Computed values

## a Si dangling bond (backed by three O) near the interface of SiO2 on Si(001) (model 2), 2.6 Å into the amorphous SiO2 from interface 1, total charge 0, reaction: Si• + HF → Si-F + H
RPBE results
remark: one path at one site in one model; not checked against measurements
ΔE(∞), reactants and products each at infinite separation: -0.62 eV

## unsaturated bond on a Ga atom bonded to three As atoms, close to the interface of Al$_{2}$O$_{3}$ on In$_{0.5}$Ga$_{0.5}$As(110), 0.8 Å into the In0.5Ga0.5As from interface 2, the lower (110) face of In0.5Ga0.5As against Al2O3, total charge 0, reaction: Ga• + H2 → Ga-H + H
HSE06 results
remark: one path at one site in one model; may include a change elsewhere in the stack; not checked against measurements
ΔE(∞), reactants and products each at infinite separation: 1.49 eV

## a Ge dangling bond (backed by two Si and one Ge) near the interface of SiO2 on relaxed Si0.5Ge0.5(001), 0.5 Å into the Si0.5Ge0.5 from interface 2, total charge 0, reaction: Ge• + HF → Ge-F + H
RPBE results
remark: one path at one site in one model; not checked against measurements
ΔE(∞), reactants and products each at infinite separation: 1.35 eV